Computed values

[r²SCAN+rVV10] (111) surface of silicon with one H atop every top-layer Si atom, etch step (*Si)3SiH + Br2(g) → (*Si)3SiBr + HBr(g) (Br2 replacing H), cell area 1.15 nm² (remark: not checked against measurements): adsorption energy before reaction (negative if bound) = -0.32 eV, reaction energy (from the separated reactants to the separated products, at the best site found) = -2.01 eV
[RPBE//r²SCAN+rVV10] α-cristobalite SiO₂ cut along the (101) plane and hydroxylated to 4.9 Q³ Si–OH groups per nm², etch step (*O)3Si(SH) + H2O(g) → (*O)2Si(OH)(SH) + *OH (H2O breaking the Si-O back bond), in-plane cell area of 1.63 nm² (remark: not checked against measurements): adsorption energy before reaction (negative if bound) = -0.30 eV, reaction energy (from the separated reactants to the product) = 1.65 eV, reaction energy (from the separated reactants to the product, at the best site found) = 0.27 eV